Computed values

the reaction Ru(cymene)(chd)* → Ru(chd)* + cymene* on Ru(0001) precovered with 0.6 cymene per nm², 1.59 nm² cell, chd: 1,3-cyclohexadiene, cymene: p-cymene by r²SCAN+rVV10//rev-vdW-DF2 (remark: the same calculation in rev-vdW-DF2 missed its lab check on clean surfaces' barriers; the barrier may be too high, as the path starts above the reactants' lowest state; the clean surface's value is doubtful) → ΔΔE_TS (covered − clean, each vs. gas phase) 0.31 eV